Simulation summary

Crystal	Space group	Case	experimental value	Theory	Remark	Result
NbMn	R-3m, rhombohedral	-	-	DFT-LDA	-	average DOS within approximately ±0.2 eV of the Fermi level 1.018 states/eV per atom; ⟨v_F⟩ 4.427 10⁵ m/s
TiWAl6	C2/m, monoclinic	-	-	PW91	-	average DOS within approximately ±0.2 eV of the Fermi level 0.245 states/eV per atom
FeTi2S4	C2/m, monoclinic	-	-	r2SCAN meta-GGA	-	average DOS within approximately ±0.2 eV of the Fermi level 0.517 states/eV per atom
(100) C54 TiGe2 surface	-	7.5 Å slab	-	GGA-PBE	-	average DOS within approximately ±0.2 eV of the Fermi level 0.834 states/eV per atom
SbGaSe2Te	Cm, monoclinic	-	-	r2SCAN+D3(BJ)	-	average DOS within approximately ±0.2 eV of the Fermi level 0.102 states/eV per atom
HfTi3	-	(0001)-oriented film, about 9 Å thick, with zirconium in place of the outermost hafnium	-	DFT-LDA	-	average DOS within approximately ±0.2 eV of the Fermi level 1.594 states/eV per atom
(11-20) AgAl surface	P-6m2, hexagonal	7.3 Å slab	-	GGA-PBEsol	doubtful	average DOS within approximately ±0.2 eV of the Fermi level 0.304 states/eV per atom
(110) Fe2PtPd surface	Pmmm, orthorhombic	8.8 Å slab	-	GGA-PBE	-	average DOS within approximately ±0.2 eV of the Fermi level 0.920 states/eV per atom; degree of spin polarisation around E_F -61.92 %; largest local magnetic moment (spin contribution) 3.086 Bohr magnetons
(101) Hf2Ga surface	I4/mcm, tetragonal	10.4 Å slab	-	GGA-PBE	-	average DOS within approximately ±0.2 eV of the Fermi level 0.946 states/eV per atom
(0001) hcp Cu surface	P63/mmc, hexagonal	4.1 Å slab	-	revPBE	-	average DOS within approximately ±0.2 eV of the Fermi level 0.353 states/eV per atom
(001) TiW4 surface	C2/m, monoclinic	8.2 Å slab	-	GGA-PBEsol	-	average DOS within approximately ±0.2 eV of the Fermi level 0.943 states/eV per atom
(100) LaCuCoGe2 surface	I-4m2, tetragonal	6.2 Å slab	-	GGA-PBEsol	-	average DOS within approximately ±0.2 eV of the Fermi level 0.709 states/eV per atom
(100) TiVGe2Si2 surface	C2, monoclinic	4.2 Å slab	-	revPBE	-	average DOS within approximately ±0.2 eV of the Fermi level 0.552 states/eV per atom
AuSn4	-	(001)-oriented film, thickness ≈ 10 Å	-	rev-vdW-DF2	-	average DOS within approximately ±0.2 eV of the Fermi level 0.469 states/eV per atom
TaWGeSi3	Amm2, orthorhombic	-	-	GGA-PBEsol	-	average DOS within approximately ±0.2 eV of the Fermi level 0.242 states/eV per atom
(100) famatinite-type Cu3SbSe4 surface	-	11.3 Å slab	-	r2SCAN meta-GGA	doubtful: the cell's symmetry or starting geometry may have kept it from a lower structure	average DOS within approximately ±0.2 eV of the Fermi level 0.519 states/eV per atom
(110) SrCu2N2 surface	P2/m, monoclinic	10.0 Å slab	-	GGA-PBE	-	average DOS within approximately ±0.2 eV of the Fermi level 0.716 states/eV per atom
RuIrGaAl	P4mm, tetragonal	-	-	GGA-PBE	-	average DOS within approximately ±0.2 eV of the Fermi level 0.391 states/eV per atom; ⟨v_F⟩ 5.686 10⁵ m/s
TaNbN	P4/nmm	(100) surface, 6.3 Å film	-	GGA-PBE	-	average DOS within approximately ±0.2 eV of the Fermi level 0.795 states/eV per atom
(001) NbPS surface	Immm, orthorhombic	11.9 Å slab	-	GGA-PBEsol	-	average DOS within approximately ±0.2 eV of the Fermi level 0.324 states/eV per atom
rocksalt HfN	-	-	-	GGA-PBEsol	-	average DOS within approximately ±0.2 eV of the Fermi level 0.301 states/eV per atom; ⟨v_F⟩ 10.95 10⁵ m/s
(0001) HfZr3 surface	P63/mmc, hexagonal	10.2 Å slab	-	DFT-LDA	-	average DOS within approximately ±0.2 eV of the Fermi level 1.460 states/eV per atom
(010) WMo surface	Cmmm, orthorhombic	4.5 Å slab	-	GGA-PBE	-	average DOS within approximately ±0.2 eV of the Fermi level 1.029 states/eV per atom
(111) δ′-LiAl3 surface	-	6.9 Å slab	-	GGA-PBEsol	doubtful	average DOS within approximately ±0.2 eV of the Fermi level 0.550 states/eV per atom
(100) Au5CuSn6 surface	C2/m, monoclinic	19.8 Å slab	-	r2SCAN meta-GGA	-	average DOS within approximately ±0.2 eV of the Fermi level 0.370 states/eV per atom
NbMoN2	P-6m2	(11-20) surface, 4.3 Å film	-	GGA-PBE	-	average DOS within approximately ±0.2 eV of the Fermi level 0.610 states/eV per atom
MgBC	P-6m2	(11-20) surface, 7.1 Å film	-	GGA-PBE	-	average DOS within approximately ±0.2 eV of the Fermi level 0.201 states/eV per atom
(001) HfNb2CN2 surface	Immm, orthorhombic	9.4 Å slab	-	GGA-PBEsol	-	average DOS within approximately ±0.2 eV of the Fermi level 0.366 states/eV per atom
TiPdGe	P-62m, hexagonal	-	-	optB88-vdW	-	average DOS within approximately ±0.2 eV of the Fermi level 0.484 states/eV per atom
SrNi2Ge2	I4/mmm	(101) surface, 7.7 Å film	-	GGA-PBEsol	-	average DOS within approximately ±0.2 eV of the Fermi level 0.632 states/eV per atom
NiFe	R-3m, rhombohedral	-	Fe0.5Ni0.5 (alloy, Fm-3m): ordered moment = 2.54 μB (single crystal, for Fe, 300 K, disordered, neutron scattering)	DFT-LDA	-	average DOS within approximately ±0.2 eV of the Fermi level 0.930 states/eV per atom; ⟨v_F⟩ 3.390 10⁵ m/s; degree of spin polarisation around E_F -53.77 %; largest local magnetic moment (spin contribution) 2.441 Bohr magnetons
CoSi2	-	(111)-oriented film, about 9 Å thick, with titanium in place of the outermost silicon	-	GGA-PBEsol	-	average DOS within approximately ±0.2 eV of the Fermi level 0.867 states/eV per atom